DFT results

## monoclinic hafnium oxide (space group P21/c), Sr_{Hf} center
HSE06 hybrid DFT results
remark: the host may rearrange around Sr_Hf(0)
total magnetic moment in charge state 0: 0 μ_B